Calculated properties

[optB86b-vdW] AlCuRu [I4mm, no. 107]: ΔE_f = -0.2 eV per atom
[DFT (PBEsol)] Ti3TaS4Se4 [P3m1, no. 156] (remark: doubtful: it includes the strain energy of another functional's geometry): ΔE_f = -1.1 eV per atom
[r2SCAN+D4] InAg3Cu [Cm, no. 8]: ΔE_f = 0.0 eV per atom
[AM05] ordered Ta4Al0.5Ga0.5Ge [P422, no. 89]: ΔE_f = -0.3 eV per atom
[DFT (PBEsol)] ZrTaNbRu3 [P4mm]: ΔE_f = -0.4 eV per atom
[r2SCAN meta-GGA] SnCdZnMgSe4 [I-4, no. 82]: ΔE_f = -0.7 eV per atom
[PET-OMat-S (machine-learned potential)] ordered Zr0.5Ti0.5Ni3 [Cmmm, no. 65]: ΔE_f = -0.4 eV per atom
[r2SCAN meta-GGA] ordered Ge0.3Si0.7 [R3m, no. 160]: ΔE_f = 0.0 eV per atom
[HSE06 hybrid DFT] InNaFr2F6 [Fm-3m, no. 225]: ΔE_f = -2.8 eV per atom
[r2SCAN meta-GGA] Na2SCl4IBr [I4, no. 79]: ΔE_f = -1.0 eV per atom
[r2SCAN meta-GGA] PbHgCuLiTe4 [I-4, no. 82]: ΔE_f = -0.3 eV per atom
[r2SCAN meta-GGA] ordered Zn0.25Cd0.25Hg0.5Se0.25Te0.75 [Pmm2, no. 25]: ΔE_f = -0.4 eV per atom
[r2SCAN+rVV10] GaAl3SeTe5 [Pm]: ΔE_f = -0.5 eV per atom
[DFT-LDA] dicobalt nitride [Pnnm, no. 58]: ΔE_f = -0.4 eV per atom
[optB88-vdW] ordered Mg0.5Hg0.25Zn0.25S [P-4m2, no. 115]: ΔE_f = -1.3 eV per atom
[r2SCAN+D3(BJ)-ATM] Cd4Mg2S3Se3 [P3m1, no. 156] (remark: doubtful: it includes the strain energy of another functional's geometry): ΔE_f = -1.0 eV per atom
[r2SCAN meta-GGA] Cu3ZnAl2 [P4/mmm]: ΔE_f = -0.2 eV per atom
[DFT (PBEsol)] Fe5Mo [C2/m, no. 12]: ΔE_f = 0.0 eV per atom
[r2SCAN meta-GGA] Ga2Au3 [P-3m1, no. 164]: ΔE_f = -0.2 eV per atom
[r2SCAN+rVV10] titanium ditelluride [P63/mmc, no. 194]: ΔE_f = -0.7 eV per atom; vs experiment: TiTe2 (P-3m1): formation enthalpy = -50.9 kcal/mol, or -0.736 eV/atom
[optB88-vdW] HgCd5Se2Te4 [C2, no. 5] (remark: doubtful: it includes the strain energy of another functional's geometry): ΔE_f = -0.4 eV per atom
[LAK] Al5GaN3P3 [P3m1, no. 156] (remark: doubtful: it includes the strain energy of another functional's geometry): ΔE_f = -0.8 eV per atom
[DFT (PBEsol)] MgSbSe2Br [C2/m, no. 12]: ΔE_f = -0.9 eV per atom
[rMS-RPBEl] Ga4AlSr [P6/mmm, no. 191]: ΔE_f = -0.3 eV per atom